Relaxed structures from a DFT study of these cases:
- interstitial I in RhSi (Pnma)
- a neutral Rh vacancy in RhSi (Pnma)
- I trapped at a vacancy of Rh in RhSi (Pnma)
- a neutral Si vacancy in RhSi (Pnma)
- I trapped at a vacancy of Si in RhSi (Pnma)
- I migration by the interstitial mechanism in RhSi (Pnma); at rest I takes a site of Si and pushes that atom out

They can include metastable forms, forms that only their symmetry keeps from distorting, and reference structures, such as a clean host or a free molecule. Many lattices were held, and may come from another functional. Learned potentials proposed many of the starting structures, and made any amorphous part.

A supercell (1 I, 48 Rh and 48 Si atoms), relaxed in r2SCAN:
97
Lattice="0 9.2835 6.3852 0 -9.2835 6.3852 11.102 0 -6.3852" pbc="T T T"
Si 10.081 -0.703 -3.558
Si 10.077 2.367 -3.528
Si 6.602 0.701 -2.857
Rh 8.319 -3.854 -1.997
Rh 8.315 -0.808 -1.905
Rh 8.338 2.175 -1.829
Rh 11.1 -6.969 -1.286
Rh 11.056 -3.828 -1.298
Rh 5.526 -0.884 -1.338
Rh 11.063 -0.737 -1.283
Rh 11.096 2.313 -1.285
Rh 5.533 1.913 -1.184
Si 6.79 3.831 -1.231
Si 9.385 -5.397 -0.417
Si 3.748 -2.308 -0.391
Si 9.362 -2.343 -0.38
Si 9.376 6.988 -0.361
Si 3.743 0.682 -0.312
Si 9.362 0.698 -0.316
Si 9.419 3.797 -0.327
Si 7.309 -3.882 0.197
Si 7.31 -0.857 0.348
Si 1.688 -0.67 0.299
Si 7.341 2.111 0.482
Si 7.458 5.354 0.656
Rh 5.638 3.826 1.134
Rh 5.538 -5.49 1.195
Rh 5.512 -2.287 1.22
Rh 5.57 0.648 1.329
Rh 0.005 0.844 1.287
Rh 11.083 7.045 1.301
Rh 8.382 -5.388 1.813
Rh 8.353 -8.396 1.928
Rh 8.346 -2.443 1.858
Rh 2.699 -2.031 1.892
Rh 2.777 0.837 1.898
Rh 2.828 3.873 1.891
Rh 8.321 7.11 1.878
Rh 8.358 0.616 1.957
Rh 8.387 3.683 1.954
Si 4.06 -3.739 2.33
Si 6.654 -4.011 2.623
Si 4.541 5.404 2.733
Si 10.172 -3.893 2.835
Si 4.54 2.324 2.778
Si 10.104 5.418 2.768
Si 4.552 -7.113 2.882
Si 10.065 -0.838 2.872
Si 4.495 -0.74 2.884
Si 10.13 2.264 2.865
Si 0.953 -2.251 3.546
Si 0.994 0.805 3.536
Si 6.585 0.827 3.528
Si 6.591 3.87 3.503
Si 6.585 6.955 3.501
Si 1.032 -5.412 3.6
Si 1.046 3.868 3.563
Rh 4.876 -5.087 3.935
Rh 2.771 -7.033 4.514
Rh 8.445 -3.915 4.516
Rh 2.653 -3.66 4.483
Rh 2.71 -0.656 4.509
Rh 2.751 2.328 4.463
Rh 8.325 2.327 4.484
Rh 2.792 5.407 4.494
Rh 2.742 8.499 4.463
Rh 8.281 -0.703 4.561
I 6.184 -2.663 4.791
Rh 5.527 2.408 5.032
Rh 5.536 5.424 4.995
Rh 11.067 -0.782 5.093
Rh 0.051 5.393 5.126
Rh 5.431 -0.397 5.162
Si 3.713 -5.359 5.99
Si 9.358 0.815 6.022
Si 3.755 3.864 5.995
Si 3.606 -2.195 6.077
Si 3.72 0.891 6.087
Si 1.771 -6.941 6.729
Si 1.732 -3.862 6.738
Si 1.702 2.273 6.732
Si 7.306 2.354 6.701
Si 1.7 -0.744 6.772
Si 7.335 -0.613 6.793
Si 1.755 5.43 6.865
Rh 5.554 -2.271 7.589
Rh 0.046 -5.429 7.663
Rh 0.012 -2.324 7.685
Rh 0.003 0.717 7.706
Rh 5.57 0.828 7.687
Rh 0.033 3.805 7.711
Rh 2.784 -2.309 8.304
Rh 2.776 0.746 8.309
Rh 2.772 3.671 8.295
Si 4.525 -0.787 9.187
Si 1.023 -2.338 9.969
Si 1.008 0.757 9.96

A supercell (1 I, 48 Rh and 48 Si atoms), relaxed in r2SCAN:
97
Lattice="0 9.2835 6.3852 0 -9.2835 6.3852 11.102 0 -6.3852" pbc="T T T"
Si 10.092 -0.708 -3.56
Si 10.124 2.34 -3.547
Si 6.592 0.681 -2.868
Rh 8.302 -3.868 -1.946
Rh 8.32 -0.764 -1.9
Rh 8.377 2.205 -1.889
Rh 11.095 -6.966 -1.287
Rh 11.039 -3.817 -1.297
Rh 5.538 -0.807 -1.325
Rh 11.076 -0.766 -1.282
Rh 5.613 2.058 -1.184
Si 9.38 -5.388 -0.398
Si 3.742 -2.282 -0.388
Si 9.342 -2.338 -0.39
Si 9.344 6.952 -0.429
Si 3.791 0.72 -0.335
Si 9.38 0.707 -0.319
Si 9.418 3.715 -0.271
Si 7.279 -3.885 0.346
Si 1.696 -0.666 0.288
Si 7.316 -0.75 0.321
Si 7.354 2.217 0.419
Si 7.565 5.431 0.651
Rh 5.563 -5.465 1.235
Rh 5.503 -2.156 1.21
Rh 11.096 -2.347 1.312
Rh 0.004 0.83 1.277
Rh 5.571 0.763 1.327
Rh 5.572 3.882 1.317
Rh 11.076 7.027 1.277
Rh 8.363 -2.324 1.832
Rh 8.344 -8.46 1.879
Rh 8.402 -5.395 1.861
Rh 2.706 -2.026 1.882
Rh 8.36 0.691 1.93
Rh 2.764 0.875 1.887
Rh 2.789 3.89 1.906
Rh 8.347 7.133 1.94
Rh 8.35 3.699 1.963
Si 4.106 -3.743 2.208
Si 4.486 -7.183 2.798
Si 4.432 -0.617 2.848
Si 4.517 2.347 2.845
Si 10.077 5.418 2.778
Si 10.107 -3.898 2.88
Si 10.099 -0.807 2.855
Si 10.123 2.263 2.861
Si 4.522 5.414 2.861
Si 6.774 -5.745 3.417
Si 0.931 -2.259 3.508
Si 1.006 0.777 3.542
Si 1.019 -5.406 3.611
Si 6.575 0.858 3.553
Si 1.029 3.865 3.583
Si 6.569 3.874 3.611
Si 6.582 6.936 3.55
I 6.528 -2.438 3.652
Rh 4.613 -5.136 3.88
Rh 2.756 -7.094 4.499
Rh 2.612 -3.601 4.476
Rh 2.729 -0.707 4.498
Rh 8.315 -0.653 4.509
Rh 2.757 2.293 4.491
Rh 8.321 2.339 4.494
Rh 2.773 5.41 4.533
Rh 2.75 8.503 4.463
Rh 8.337 -4.172 4.642
Rh 11.066 -0.772 5.083
Rh 0.008 2.277 5.11
Rh 5.532 2.317 5.106
Rh 0.011 5.39 5.127
Rh 5.53 5.438 5.11
Rh 5.498 -0.635 5.162
Si 6.055 -4.712 5.538
Si 3.635 -5.378 6.013
Si 3.81 -2.268 6.011
Si 3.77 0.787 6.049
Si 9.352 0.818 6.03
Si 3.765 3.843 6.012
Si 1.738 -6.929 6.729
Si 1.729 -3.832 6.718
Si 1.735 -0.827 6.746
Si 7.313 -0.751 6.75
Si 1.73 2.233 6.735
Si 7.321 2.338 6.722
Si 1.731 5.434 6.859
Rh 5.583 -2.431 7.613
Rh 0.034 -5.397 7.671
Rh 0.02 0.705 7.694
Rh 5.57 0.729 7.674
Rh 0.018 3.802 7.722
Rh 2.783 -2.354 8.299
Rh 2.778 0.677 8.28
Rh 2.732 3.678 8.281
Si 4.541 -0.858 9.175
Si 1.008 0.751 9.944
Si 1.014 -2.349 9.974

A supercell (1 I, 48 Rh and 48 Si atoms), relaxed in r2SCAN:
97
Lattice="0 9.2835 6.3852 0 -9.2835 6.3852 11.102 0 -6.3852" pbc="T T T"
Si 10.034 -0.711 -3.509
Si 10.041 2.313 -3.547
Si 6.57 0.743 -2.815
Rh 8.342 -3.868 -1.882
Rh 8.29 -0.765 -1.887
Rh 8.297 2.316 -1.9
Rh 5.528 -0.819 -1.298
Rh 11.062 2.221 -1.273
Rh 5.542 2.274 -1.293
Rh 11.043 -7.043 -1.233
Rh 11.042 -0.695 -1.233
Si 9.314 -5.419 -0.366
Si 3.791 -2.391 -0.387
Si 9.313 -2.318 -0.365
Si 3.823 0.707 -0.33
Si 9.304 0.785 -0.332
Si 9.254 3.772 -0.312
Si 9.254 7.059 -0.312
Si 1.762 -0.779 0.32
Si 7.284 -0.756 0.348
Si 7.293 5.416 0.347
Si 7.273 -3.868 0.4
Si 7.283 2.302 0.369
Rh 5.573 3.824 1.236
Rh 5.541 -5.455 1.293
Rh 11.095 -5.45 1.281
Rh 5.541 -2.281 1.293
Rh 11.096 -2.287 1.281
Rh 0.004 0.797 1.316
Rh 5.575 0.779 1.29
Rh 11.098 3.689 1.366
Rh 11.098 7.142 1.366
Rh 2.818 3.785 1.766
Rh 8.321 -8.527 1.913
Rh 8.29 -5.496 1.907
Rh 8.29 -2.24 1.908
Rh 2.809 0.82 1.885
Rh 8.321 0.789 1.913
Rh 8.33 3.858 1.914
Rh 8.33 6.973 1.914
Rh 2.811 -2.006 2.049
Si 1.379 -3.868 2.308
Si 9.866 -3.868 2.558
Si 4.626 5.416 2.689
Si 4.506 -3.868 2.774
Si 10.041 -0.767 2.838
Si 4.559 2.332 2.82
Si 10.016 5.416 2.801
Si 4.594 -7.026 2.872
Si 4.594 -0.71 2.872
Si 10.035 2.258 2.876
Si 1.116 3.606 3.371
Si 1.018 0.789 3.531
Si 6.57 3.88 3.535
Si 6.57 6.951 3.534
Si 6.532 -5.416 3.572
Si 6.532 -2.32 3.572
Si 6.57 0.805 3.57
Si 1.054 -5.626 3.789
Si 1.054 -2.109 3.788
Rh 2.856 5.417 4.111
Rh 2.729 -3.868 4.396
Rh 2.777 -7.133 4.5
Rh 8.277 -3.867 4.48
Rh 8.298 -0.77 4.486
Rh 2.777 -0.602 4.5
Rh 2.784 2.342 4.46
Rh 8.29 2.311 4.497
Rh 2.785 8.49 4.46
I 0.268 5.415 4.958
Rh 0.01 -3.867 5.1
Rh 5.482 -3.868 5.084
Rh 5.541 -0.725 5.092
Rh 11.063 -0.675 5.111
Rh 5.527 2.365 5.087
Rh 5.58 5.416 5.064
Si 3.786 -5.454 5.931
Si 3.786 -2.281 5.93
Si 3.79 3.94 5.998
Si 3.822 0.841 6.056
Si 9.304 0.762 6.053
Rh 2.109 5.417 6.613
Si 1.763 -7.024 6.707
Si 1.784 -3.868 6.727
Si 1.763 -0.712 6.707
Si 1.762 2.327 6.706
Si 7.284 2.303 6.732
Si 7.283 -0.754 6.754
Rh 5.572 -2.276 7.621
Rh 0.005 0.75 7.701
Rh 5.575 0.77 7.676
Rh 2.818 -2.235 8.15
Rh 2.809 0.728 8.27
Rh 2.811 3.555 8.434
Si 4.559 -0.784 9.206
Si 1.116 -2.06 9.756
Si 1.018 0.758 9.916

A supercell (1 I, 48 Rh and 48 Si atoms), relaxed in r2SCAN:
97
Lattice="0 9.2835 6.3852 0 -9.2835 6.3852 11.102 0 -6.3852" pbc="T T T"
Si 10.091 -0.861 -3.558
Si 10.075 1.94 -3.633
Si 6.542 0.769 -2.836
Si 9.953 3.985 -2.638
Rh 8.303 -0.747 -1.92
Rh 8.351 2.307 -1.885
Rh 8.331 -3.887 -1.835
Rh 5.519 -0.753 -1.312
Rh 11.095 -0.747 -1.308
Rh 11.096 2.24 -1.303
Rh 5.562 2.337 -1.303
Rh 11.096 -6.908 -1.236
Rh 11.093 -3.906 -1.24
Rh 11.096 5.228 -1.079
Si 9.321 -5.452 -0.362
Si 3.789 -2.324 -0.408
Si 9.317 -2.266 -0.436
Si 3.802 0.828 -0.357
Si 9.394 6.991 -0.377
Si 9.334 0.759 -0.349
Si 9.278 3.873 -0.231
Si 7.248 -0.643 0.282
Si 1.8 -0.792 0.377
Si 7.271 2.375 0.362
Si 7.299 5.441 0.361
Si 7.285 -3.833 0.456
Rh 11.052 -2.126 1.197
Rh 0.05 0.669 1.247
Rh 5.581 -5.458 1.295
Rh 5.54 -2.271 1.271
Rh 5.554 0.822 1.27
Rh 5.551 3.893 1.284
Rh 11.048 -5.476 1.415
Rh 8.307 -8.614 1.899
Rh 8.297 -5.619 1.923
Rh 2.785 -2.313 1.902
Rh 8.264 -1.983 1.887
Rh 2.803 0.777 1.891
Rh 8.306 0.894 1.896
Rh 2.785 3.893 1.876
Rh 8.312 3.893 1.949
Rh 8.33 6.935 1.922
Si 9.607 -3.727 2.04
Si 4.549 -6.99 2.822
Si 4.546 -3.853 2.779
Si 4.533 -0.752 2.806
Si 9.994 -0.556 2.837
Si 4.546 2.331 2.823
Si 10.062 2.36 2.878
Si 4.569 5.411 2.851
Si 10.079 5.412 2.858
Si 6.537 -2.276 3.528
Si 1.067 0.708 3.53
Si 6.546 0.772 3.542
Si 1.04 -5.399 3.58
Si 6.512 -5.402 3.563
Si 1.024 -2.344 3.577
Si 1.206 3.729 3.595
Si 6.551 3.864 3.597
Si 6.567 6.951 3.587
Rh 8.347 -3.78 4.423
Rh 2.786 -6.913 4.484
Rh 2.783 -3.858 4.465
Rh 2.776 -0.784 4.471
Rh 8.312 -0.733 4.499
Rh 2.793 2.237 4.482
Rh 8.303 2.304 4.501
Rh 2.825 5.246 4.529
Rh 2.776 8.648 4.504
Rh 5.571 -3.827 5.078
Rh 5.541 -0.776 5.088
Rh 11.082 -0.578 5.131
Rh 5.537 2.276 5.098
Rh 5.563 5.404 5.116
Si 3.814 -5.38 6.005
Si 3.811 -2.323 5.997
Si 3.815 0.731 6.037
Si 9.326 0.786 6.037
Si 3.838 3.792 6.058
Si 1.745 -3.87 6.744
Si 7.295 -0.841 6.729
Si 1.78 -0.713 6.706
Si 7.267 2.226 6.724
Si 1.784 -6.957 6.759
Si 1.784 2.307 6.758
Si 1.818 5.377 6.844
Rh 5.558 -2.332 7.674
Rh 5.557 0.726 7.672
Rh 0.019 0.835 7.681
Rh 0.013 3.815 7.738
Rh 0.017 6.922 7.669
Rh 2.819 -2.298 8.217
Rh 2.796 0.76 8.294
Rh 2.807 3.822 8.305
Si 4.547 -0.78 9.22
Si 1.041 0.909 9.942
I 0.982 -2.377 10.015

A supercell (1 I, 48 Rh and 48 Si atoms), relaxed in r2SCAN:
97
Lattice="0 9.2835 6.3852 0 -9.2835 6.3852 11.102 0 -6.3852" pbc="T T T"
Si 10.087 -0.853 -3.554
Si 10.064 1.928 -3.537
Si 6.534 0.798 -2.829
Si 9.944 4.162 -2.811
Rh 8.319 -3.882 -1.88
Rh 8.3 -0.666 -1.928
Rh 8.334 2.409 -1.913
Rh 5.535 -0.744 -1.298
Rh 11.098 -0.687 -1.317
Rh 11.083 2.288 -1.287
Rh 5.559 2.362 -1.299
Rh 11.095 -6.949 -1.249
Rh 11.051 -3.906 -1.121
Rh 11.082 5.217 -1.105
Si 9.284 -5.534 -0.459
Si 9.313 -2.193 -0.518
Si 3.791 -2.324 -0.408
Si 3.821 0.812 -0.367
Si 9.322 0.818 -0.351
Si 9.386 6.967 -0.356
Si 9.297 3.86 -0.228
Si 7.277 -0.704 0.328
Si 7.275 -3.836 0.378
Si 1.793 -0.799 0.372
Si 7.266 2.365 0.376
Si 7.275 5.429 0.393
Rh 5.58 -5.428 1.29
Si 9.867 -3.822 1.304
Rh 5.555 -2.309 1.27
Rh 0.041 0.671 1.27
Rh 5.562 0.787 1.273
Rh 5.55 3.876 1.293
Rh 8.307 -8.591 1.901
Rh 8.32 -5.505 1.859
Rh 2.783 -2.319 1.914
Rh 8.339 -2.162 1.85
Rh 2.812 0.744 1.889
Rh 8.306 0.851 1.887
Rh 2.798 3.848 1.885
Rh 8.33 6.938 1.934
Rh 8.315 3.883 1.955
Si 4.549 -6.968 2.82
Si 4.525 -3.852 2.808
Si 4.544 -0.784 2.808
Si 9.979 -0.578 2.827
Si 4.56 2.306 2.824
Si 4.555 5.41 2.836
Si 10.058 2.359 2.878
Si 10.076 5.415 2.868
Si 6.509 -5.374 3.548
Si 6.572 -2.32 3.526
Si 1.081 0.733 3.531
Si 6.54 0.735 3.54
Si 1.021 -5.394 3.608
Si 1.008 -2.339 3.611
Si 1.196 3.716 3.592
Si 6.548 3.85 3.593
Si 6.564 6.965 3.588
Rh 2.784 -6.922 4.484
Rh 2.737 -3.86 4.483
Rh 8.283 -3.843 4.526
Rh 2.78 -0.778 4.473
Rh 8.312 -0.8 4.482
Rh 2.8 2.24 4.481
Rh 8.293 2.22 4.476
Rh 2.813 5.252 4.523
Rh 2.778 8.635 4.501
Rh 5.521 -3.833 5.099
Rh 5.546 -0.808 5.087
Rh 11.079 -0.601 5.136
Rh 5.545 2.262 5.1
Rh 5.553 5.402 5.098
Si 3.803 -5.392 6.016
Si 3.8 -2.317 6.007
Si 3.834 0.739 6.032
Si 9.321 0.745 6.044
Si 3.838 3.797 6.05
Si 1.814 -7.006 6.737
Si 7.295 -0.841 6.74
Si 1.811 -0.664 6.69
Si 7.275 2.239 6.739
Si 1.778 -3.876 6.783
Si 1.786 2.324 6.753
Si 1.814 5.387 6.828
Rh 0.004 -1.965 7.565
Rh 5.554 -2.32 7.685
Rh 5.563 0.743 7.678
Rh 0.02 0.881 7.692
Rh 0.016 6.924 7.68
Rh 0.008 -5.689 7.799
Rh 0.015 3.833 7.753
Rh 2.821 -2.267 8.219
Rh 2.805 0.792 8.297
Rh 2.801 3.841 8.309
Si 4.555 -0.766 9.23
Si 1.041 0.889 9.937
I 0.955 -2.389 9.983

A supercell (1 I, 47 Rh and 48 Si atoms), relaxed in r2SCAN:
96
Lattice="0 9.2835 6.3852 0 -9.2835 6.3852 11.102 0 -6.3852" pbc="T T T"
I 10.877 0.775 -4.817
Si 10.041 -1.152 -3.397
Si 10.04 2.698 -3.396
Si 6.554 0.773 -2.858
Rh 8.311 -3.831 -1.893
Rh 8.296 -0.771 -1.885
Rh 8.295 2.316 -1.885
Rh 11.074 -6.929 -1.258
Rh 11.098 -3.897 -1.302
Rh 5.536 -0.754 -1.294
Rh 5.535 2.301 -1.294
Rh 11.097 5.443 -1.301
Si 3.829 -2.313 -0.368
Si 9.359 0.773 -0.37
Si 9.349 -5.382 -0.344
Si 9.336 -2.328 -0.339
Si 3.775 0.773 -0.335
Si 9.336 3.873 -0.339
Si 9.349 6.927 -0.343
Si 7.296 -3.84 0.349
Si 1.841 -0.898 0.338
Si 7.296 5.386 0.349
Si 7.298 -0.758 0.376
Si 7.298 2.304 0.377
Rh 5.567 -5.406 1.287
Rh 5.564 -2.318 1.291
Rh 5.568 0.773 1.294
Rh 5.563 3.865 1.292
Rh 8.256 -8.509 1.813
Rh 8.329 -5.366 1.895
Rh 2.803 -2.365 1.909
Rh 8.329 -2.323 1.893
Rh 2.758 0.772 1.913
Rh 8.334 0.773 1.937
Rh 2.803 3.912 1.909
Rh 8.33 3.869 1.893
Rh 8.33 6.912 1.896
Si 4.529 -6.977 2.813
Si 4.54 -3.88 2.828
Si 10.076 -3.773 2.847
Si 4.546 -0.772 2.822
Si 10.068 -0.751 2.828
Si 4.545 2.318 2.821
Si 10.068 2.296 2.828
Si 10.076 5.318 2.847
Si 4.54 5.426 2.828
Si 6.552 -5.438 3.546
Si 6.543 -2.36 3.541
Si 6.543 3.906 3.541
Si 6.552 6.984 3.546
Si 1.042 -5.434 3.552
Si 1.061 -2.393 3.554
Si 6.573 0.773 3.599
Si 1.06 3.938 3.554
Si 1.242 0.773 3.917
Rh 8.299 2.47 4.45
Rh 2.759 -6.971 4.476
Rh 2.781 -3.923 4.489
Rh 8.312 -3.908 4.491
Rh 2.797 -0.9 4.479
Rh 8.299 -0.926 4.451
Rh 2.796 2.446 4.478
Rh 2.78 5.468 4.49
Rh 2.759 8.517 4.477
Rh 5.545 -3.906 5.089
Rh 0.007 -0.856 5.11
Rh 5.544 -0.819 5.085
Rh 11.075 -0.808 5.13
Rh 0.007 2.4 5.109
Rh 5.543 2.365 5.084
Rh 5.544 5.451 5.088
Si 9.139 0.773 5.762
Si 3.829 -5.425 6.018
Si 3.818 -2.368 6.039
Si 3.797 0.773 5.958
Si 3.817 3.914 6.038
Si 1.841 -6.841 6.722
Si 1.775 -3.832 6.736
Si 1.79 -0.779 6.748
Si 7.288 -0.81 6.749
Si 1.79 2.325 6.748
Si 7.287 2.357 6.747
Si 1.775 5.378 6.736
Rh 0.034 -5.242 7.66
Rh 0.017 -2.264 7.688
Rh 5.568 -2.331 7.673
Rh 0.005 0.772 7.663
Rh 5.511 0.773 7.655
Rh 0.018 3.809 7.688
Rh 0.035 6.788 7.661
Rh 2.799 -2.317 8.287
Rh 2.76 0.773 8.273
Rh 2.799 3.863 8.286
Si 4.529 -0.76 9.199
Si 1.041 -2.304 9.937
Si 1 0.773 9.963

A supercell (1 I, 47 Rh and 48 Si atoms), relaxed in r2SCAN:
96
Lattice="0 9.2835 6.3852 0 -9.2835 6.3852 11.102 0 -6.3852" pbc="T T T"
I 10.022 2.312 -3.692
Si 10.059 -0.865 -3.586
Si 6.504 0.772 -2.833
Rh 8.318 -3.853 -1.902
Rh 8.295 -0.754 -1.904
Rh 8.252 2.349 -1.818
Rh 11.095 -3.804 -1.311
Rh 5.537 -0.775 -1.298
Rh 11.09 -0.748 -1.328
Rh 5.527 2.339 -1.294
Rh 11.097 5.398 -1.292
Rh 11.086 -7.082 -1.151
Si 9.349 -5.386 -0.399
Si 3.88 -2.377 -0.394
Si 9.332 -2.285 -0.377
Si 3.788 0.784 -0.398
Si 9.344 6.943 -0.356
Si 9.338 0.766 -0.344
Si 9.343 3.886 -0.33
Si 7.3 -3.792 0.323
Si 1.973 -0.996 0.262
Si 7.29 -0.746 0.349
Si 7.278 2.315 0.398
Si 7.298 5.384 0.363
Si 0.228 0.274 1.121
Rh 5.554 -5.385 1.293
Rh 5.571 -2.321 1.288
Rh 5.52 0.769 1.286
Rh 11.095 0.767 1.315
Rh 5.553 3.859 1.29
Rh 2.657 0.716 1.823
Rh 8.222 -8.684 1.865
Rh 8.304 -5.193 1.89
Rh 2.816 -2.405 1.914
Rh 8.334 -2.249 1.899
Rh 8.313 0.772 1.922
Rh 8.33 3.85 1.92
Rh 2.787 3.913 1.909
Rh 8.346 6.902 1.903
Si 4.523 -6.955 2.812
Si 4.536 -3.877 2.84
Si 4.544 -0.788 2.815
Si 4.53 2.317 2.815
Si 4.548 5.412 2.826
Si 10.085 5.386 2.845
Si 10.079 -3.728 2.858
Si 10.074 -0.744 2.864
Si 10.071 2.299 2.874
Si 6.541 -5.391 3.55
Si 1.036 -2.338 3.544
Si 6.568 6.963 3.55
Si 0.998 -5.443 3.619
Si 6.572 -2.323 3.553
Si 6.551 0.77 3.576
Si 6.572 3.849 3.564
Si 1.105 3.961 3.593
Si 1.156 0.72 3.684
Rh 2.776 2.341 4.445
Rh 2.781 8.486 4.446
Rh 2.751 -6.946 4.485
Rh 2.767 -3.882 4.493
Rh 8.312 -3.856 4.501
Rh 2.792 -0.827 4.458
Rh 8.323 -0.801 4.494
Rh 8.326 2.319 4.517
Rh 2.793 5.426 4.483
Rh 5.54 -3.863 5.093
Rh 5.535 -0.799 5.089
Rh 0.016 2.335 5.127
Rh 5.547 2.323 5.103
Rh 5.555 5.4 5.079
Si 3.802 -5.404 6.021
Si 3.802 -2.333 6.028
Si 9.259 0.747 6.038
Si 3.789 0.771 5.99
Si 3.809 3.855 6.022
Si 1.778 -3.807 6.728
Si 7.265 -0.852 6.732
Si 1.762 -0.76 6.728
Si 1.761 2.315 6.744
Si 1.776 5.352 6.74
Si 1.782 -6.871 6.766
Si 7.299 2.341 6.83
Rh 0.031 -5.184 7.601
Rh 0.055 6.865 7.644
Rh 5.559 -2.35 7.671
Rh 0.007 -2.238 7.678
Rh 5.498 0.776 7.671
Rh 0 3.831 7.716
Rh 2.784 -2.297 8.277
Rh 2.757 0.777 8.271
Rh 2.773 3.845 8.289
Si 4.541 -0.781 9.184
Si 1.037 -2.296 9.962
Si 1.038 0.781 9.961
Rh 0.023 -0.727 11.572

A supercell (1 I, 48 Rh and 47 Si atoms), relaxed in r2SCAN:
96
Lattice="0 9.2835 6.3852 0 -9.2835 6.3852 11.102 0 -6.3852" pbc="T T T"
Si 10.052 -0.791 -3.553
Si 9.973 2.23 -3.606
Si 6.557 0.778 -2.833
Rh 8.315 -3.871 -1.902
Rh 8.305 -0.786 -1.901
Rh 8.319 2.308 -1.898
Rh 11.086 -6.968 -1.312
Rh 11.088 -3.865 -1.312
Rh 11.083 -0.844 -1.288
Rh 5.542 -0.748 -1.292
Rh 5.547 2.332 -1.295
Rh 11.072 2.089 -1.231
Rh 11.073 5.646 -1.231
Si 9.334 -5.416 -0.379
Si 9.326 -2.334 -0.364
Si 3.809 0.808 -0.358
Si 9.374 3.867 -0.396
Si 3.818 -2.237 -0.33
Si 9.315 0.729 -0.343
Si 9.315 7.006 -0.343
Si 7.295 -3.867 0.363
Si 7.293 -0.76 0.356
Si 1.766 -0.747 0.361
Si 7.313 2.332 0.363
Si 7.314 5.403 0.363
Rh 5.549 -5.416 1.275
Rh 11.083 -5.416 1.25
Rh 5.565 -2.305 1.293
Rh 0.008 0.78 1.297
Rh 5.564 0.782 1.295
Rh 5.562 3.868 1.301
Rh 2.826 3.866 1.816
Rh 8.313 -8.544 1.893
Rh 8.335 -5.417 1.901
Rh 2.792 -2.29 1.9
Rh 8.313 -2.29 1.893
Rh 2.793 0.792 1.897
Rh 8.328 0.779 1.899
Rh 8.337 3.868 1.898
Rh 8.328 6.956 1.899
Si 4.532 -6.962 2.807
Si 4.533 -3.871 2.807
Si 9.974 -3.78 2.779
Si 4.539 -0.767 2.832
Si 10.052 -0.758 2.832
Si 4.556 2.305 2.842
Si 10.081 2.324 2.794
Si 4.555 5.431 2.842
Si 10.081 5.412 2.794
Si 1.009 -5.416 3.526
Si 6.568 -5.416 3.542
Si 1.016 -2.346 3.531
Si 1.02 0.631 3.533
Si 6.557 -2.327 3.552
Si 6.566 0.768 3.562
Si 6.566 3.868 3.57
Si 6.566 6.967 3.562
I 1.06 3.868 3.679
Rh 2.764 -6.955 4.466
Rh 2.765 -3.876 4.466
Rh 8.319 -3.857 4.487
Rh 2.769 -0.845 4.486
Rh 8.305 -0.763 4.485
Rh 2.785 2.115 4.523
Rh 8.315 2.323 4.483
Rh 2.785 5.62 4.523
Rh 2.769 8.579 4.486
Rh 5.548 -3.881 5.089
Rh 5.541 -0.801 5.093
Rh 11.083 -0.705 5.097
Rh 5.537 2.302 5.091
Rh 5.538 5.433 5.091
Si 3.817 -5.416 5.987
Si 3.809 -2.357 6.027
Si 9.325 0.785 6.02
Si 3.77 3.867 5.958
Si 3.817 0.689 6.056
Si 1.746 -6.986 6.716
Si 1.747 -3.847 6.716
Si 1.766 -0.801 6.746
Si 7.293 -0.789 6.741
Si 7.294 2.318 6.748
Si 1.76 2.279 6.791
Si 1.76 5.456 6.792
Rh 0.01 3.868 7.626
Rh 0.009 -2.329 7.683
Rh 5.564 -2.331 7.68
Rh 0.007 0.714 7.689
Rh 5.564 0.755 7.679
Rh 0.006 7.021 7.689
Rh 2.793 -2.341 8.283
Rh 2.791 0.742 8.285
Rh 2.776 3.868 8.255
Si 4.539 -0.782 9.217
Si 1.02 -2.18 9.918
Si 1.016 0.797 9.916
